First-principles data

When rhombohedral RbSe3Br (R3m, #160) is calculated with MACE-MPA-0 (machine-learned potential), the enthalpy of formation is -0.42 eV per atom.

When Ta2RuNi (P4/mmm) is calculated with LDA, the enthalpy of formation is -0.22 eV per atom.

We ran r²SCAN+rVV10 on Zr2AuGa (Cmmm) and found that its enthalpy of formation is -0.58 eV per atom.

When BaRhAl2 (R-3m) is calculated with PBEsol, the enthalpy of formation is -0.53 eV per atom.

When AgAl3As2Se2 (P-4m2) is calculated with SevenNet-l3i5 (machine-learned potential), the enthalpy of formation is -0.54 eV per atom.

When monoclinic Na2LaSbTe4 (P2/m, #10) is calculated with PET-OMat-S (machine-learned potential), the enthalpy of formation is -0.93 eV per atom.

When ScHf3C2S2 (P3m1) is calculated with PBEsol, the enthalpy of formation is -1.45 eV per atom.

We ran r²SCAN on tetragonal Cu3PS4 (I-42m, #121) and found that its enthalpy of formation is -0.39 eV per atom.

We ran PET-MAD-S 1.6 (machine-learned potential) on tetragonal Sn4S3Se (I4/mmm, #139) and found that its enthalpy of formation is -0.42 eV per atom.

When rhombohedral Pt2Co3 (R-3m, #166) is calculated with PBEsol, the enthalpy of formation is 0.01 eV per atom.

We ran PBEsol on half-Heusler LiCaP (F-43m, #216) and found that its enthalpy of formation is -0.97 eV per atom.

When rhombohedral Y2O3 (R-3c, #167) is calculated with r²SCAN, the enthalpy of formation is -3.84 eV per atom. When Y2O3 (C) is measured, the formation enthalpy is -1905.3 kJ/mol (298 K).

We ran PET-OMAD-S (machine-learned potential) on orthorhombic In3GaP3As (Pmm2, #25) and found that its enthalpy of formation is -0.23 eV per atom.

When tetragonal Ti2MoGa (P4/mmm, #123) is calculated with rev-vdW-DF2, the enthalpy of formation is -0.40 eV per atom.

We ran r²SCAN+D3(BJ) on orthorhombic MgZn2O3 (Cmc21, #36) (remark: doubtful: it includes the strain energy of another functional's geometry) and found that its enthalpy of formation is -2.06 eV per atom.

We ran MACE-MPA-0 (machine-learned potential) on tetragonal BaSrTa2O6 (P4/mmm, #123) and found that its enthalpy of formation is -3.00 eV per atom.

We ran PBEsol on orthorhombic LuGeBi (Cmcm, #63) and found that its enthalpy of formation is -0.50 eV per atom.

When tetragonal Tl2LiIrCl6 (I4/m, #87) is calculated with HSE06, the enthalpy of formation is -1.08 eV per atom.

We ran TM on SrAg4 (I4/mmm) (remark: doubtful: it includes the strain energy of another functional's geometry) and found that its enthalpy of formation is -0.02 eV per atom.

When Cs4Zn2SnSi (Amm2) is calculated with LDA (remark: doubtful: it includes the strain energy of another functional's geometry), the enthalpy of formation is -0.10 eV per atom.

We ran PET-OMat-S (machine-learned potential) on W3NbC4 (P-6m2) and found that its enthalpy of formation is -0.20 eV per atom.

When triclinic PbHg2MgTe3S (P1, #1) is calculated with r²SCAN, the enthalpy of formation is -0.46 eV per atom.

When Ti2PtPdIn2 (P-6m2) is calculated with LDA, the enthalpy of formation is -0.57 eV per atom.

When TaRhAu2 (P4/mmm) is calculated with PBEsol, the enthalpy of formation is -0.01 eV per atom.

We ran optB88-vdW on orthorhombic AgInSb2 (Pmm2, #25) (remark: doubtful: it includes the strain energy of another functional's geometry) and found that its enthalpy of formation is 0.18 eV per atom.

When tetragonal SrCaF4 (I41/amd, #141) is calculated with HSE06, the enthalpy of formation is -4.07 eV per atom.

When tetragonal ZrTiPd2Cu2In2 (P-4m2, #115) is calculated with SevenNet-0 (machine-learned potential), the enthalpy of formation is -0.43 eV per atom.

When tetragonal CaZr2Ir2 (I4/mmm, #139) is calculated with rev-vdW-DF2, the enthalpy of formation is -0.66 eV per atom.

When tetragonal CaAlGa3 (I-4m2, #119) is calculated with r²SCAN+SOC, the enthalpy of formation is -0.41 eV per atom.

When Cd3Be3S2Se4 (P3m1) is calculated with HSE06, the enthalpy of formation is -0.74 eV per atom.

We ran HSE06 on hexagonal PtCo2Cu3 (P-6m2, #187) and found that its enthalpy of formation is -0.02 eV per atom.

When trigonal SrIn2H2 (P-3m1, #164) is calculated with PBEsol, the enthalpy of formation is -0.32 eV per atom.